First-principles data

| Crystal | Case | Method | Remark | Result |
|---|---|---|---|---|
| an extra Ca atom in amorphous TiO2 | Fermi level at mid-gap | r²SCAN | not checked against measurements; a learned potential made the glass | q of the most stable charge state 2 e |
| inward diffusion of H at the Mo/Si-terminated tetragonal MoSi2(110) surface | 1.9 H atoms/nm², from its most stable site on the surface to that up to 2.15 Å deep | RPBE on rescaled rev-vdW-DF2 geometries | not checked against measurements | energy barrier for the entire pathway, neglecting zero-point vibrational energy 1.29 eV |
| pre-reaction complex of the gas-phase ligand exchange WH(O)F3 + BH3 → WH2(O)F2 + BH2F | calculated as a singlet | ωB97X-D3(BJ) | - | r_B–F (bond formed during the reaction) 2.93 Å; Mayer bond order (MBO) of the B–F bond created during the reaction 0.00 |
| beta-Si3N4 | Hf_{Si}–C_{Si}, μ_tot(q = +1) = 1 μB, μ_tot(q = 0) = 0 μB, q = 0 in a metastable atomic configuration | HSE06 + one-dimensional multiphonon theory | from an extrapolated curve; such values missed their lab check badly, and real capture can be far faster | direct nonradiative multiphonon hole capture cross section at T = 300 K, initial charge state 0 1.2e-14 cm²; direct nonradiative multiphonon hole capture cross section at T = 150 K, initial charge state 0 1.7e-14 cm²; direct nonradiative multiphonon hole capture cross section at T = 450 K, initial charge state 0 9.3e-15 cm²; hole trapping coefficient at 300 K via direct multiphonon emission, trap charge state 0 prior to capture 1.4e-07 cm³/s; E_a(σ_p) near 300 K, q = 0 before capture -0.01 eV |
| dissociative electron ionisation of isolated Cr(CO)5(OH2) (products: Cr(CO)5, H2O⁺, 2 e⁻) | - | PBE0-D3(BJ)//ωB97X-D3(BJ) | not checked against measurements | thermodynamic threshold energy at 0 K 13.14 eV |
| 4H-SiC | Si_{C}–Al_{Si}, 4H, charge state 0, spin 1/2, kk configuration on C and Si sites, near-C3v point group | HSE | - | spin population summed over all Al atoms 0.12 electrons; spin population summed over all C atoms 0.33 electrons; spin population summed over all Si atoms 0.55 electrons |
| interstitial B at the coincidence interface of Pnma NiSi(010) with Ta-terminated WC-type TaN(0001) | solute at its lowest-energy site, one per 1.42 nm², with TaN strained 3.5% and -3% to fit a 5:19 surface-cell match at 7.4° rotation | r²SCAN | an idealized interface, with no sites tried inside the TaN | nearest Ni neighbour distance from the B solute 2.00 Å; nearest Si neighbour distance from the B solute 2.18 Å; nearest Ta neighbour distance from the B solute 2.29 Å; B solute charge from Bader analysis -1.15 e; site volume of the B solute from Voronoi tessellation 9.7 Å3 |
| reaction AlH2(N(CH3)2)* → AlH(N(CH3)2)* + H* on Al/Cu-terminated η2-CuAl(001) (axes b < c < a) | - | rev-vdW-DF2 | - | Al-H separation at the saddle point for the dissociating bond 2.65 Å; magnitude of the imaginary frequency at the transition state in the rigid-slab approximation 375 1/cm; ZPVE correction to the forward barrier height -0.06 eV |
| Ir(EtCp)(chd) adsorbed on Ir(211) precovered with 5.5 H per nm² | 1.82 nm² cell, chd: 1,3-cyclohexadiene | rev-vdW-DF2 | an adsorbate's ring lies on the surface, and has nearly left its metal | net Bader charge of the adsorbate -0.06 e; adsorption-induced work function shift Δφ -1.18 eV; upper end of the adsorbate's harmonic vibrational spectrum 3079 1/cm |
| monoclinic (P21/c) HfO2 with Gd on 12.5% of cation sites and F on 6.25% of anion sites | cell and ions relaxed to zero stress, single Hf28Gd4O60F4 SQS cell | LDA | not checked against measurements | total energy difference with respect to the polar Pca2_1 polymorph -34.8 meV per formula unit |
| Cl2 on fluorinated anatase TiO2(101) (5.2 terminal and 5.2 bridging F per nm²) | non-dissociative adsorption, θ = 0.86 nm⁻² | r²SCAN+rVV10 | not checked against measurements | adsorption energy, negative when adsorption is favourable -0.26 eV |
| hydroxylated monoclinic HfO2(-111), with 2.3 terminal OH and 2.3 bridging OH per nm² | N atom (bonded to C and Mo; one of 2 alike) of intact adsorbed Mo(NtBu)2(NMe2)2, coverage 0.57 per nm² | r²SCAN ΔSCF on r²SCAN+rVV10 geometries | its lab check passed, but had no case like this | E_B(N 1s) (adsorbate-free surface E_vac = 0, calibrated to one experimental line) 402.08 eV |
| amorphous In2O3 | In atom (bonded to 6 O; 2.64 Å from the defect) at interstitial H (charge +1; as a hydroxyl; nearest metals In at 2.5 Å, In at 2.6 Å, In at 2.7 Å, In at 2.8 Å and In at 3.0 Å) | HSE06 on r²SCAN geometries | such values missed their lab check, which had only other elements; a learned potential made the glass | ¹¹⁵In NQCC (C_Q) -161 MHz |
| bare (111)-oriented copper surface | O atom (in OH; bonded to H, and to 3 Cu of the surface) of the adsorbed product of the step H2O → OH* + H* (H2O dissociates at a bond to H), adsorption density 1.14 nm⁻² | PBEsol ΔSCF on r²SCAN+rVV10 geometries | the product may have lower forms | O 1s BE (vs. E_F, one-point calibration to experiment) 531.32 eV |
| Al2SiO5 in the amorphous state | reaction Al-O + NH3 → Al-NH2 + H-O of one molecule with one Al-O bond, for one 1.8 Å Al–O linkage taken as typical, its attacked Al having 4 bonds to O and its outgoing O having 1 to Si and 2 to Al, at 92° and 138° to the linkage | r²SCAN+rVV10 | a learned potential made the glass | theoretical supercell bandgap at the Γ point prior to insertion of the molecule 4.53 eV; theoretical band gap E_g of the simulation cell (Γ point, pre-reactive complex) 4.54 eV; theoretical transition-state band gap at Γ 4.49 eV; theoretical E_g (supercell, Γ, product state) 4.38 eV |
| bare (110)-oriented tungsten surface | C atom (bonded to H, 2 C and Ru; one of 5 alike) of intact adsorbed RuCpEt(CO)2, adsorption density 0.88 nm⁻² | r²SCAN ΔSCF on r²SCAN+rVV10 geometries | its lab check passed, but had no case like this; a charge-transfer final state, so the main line may lie higher | C 1s BE (vs. E_F, one-point calibration to experiment) 284.90 eV |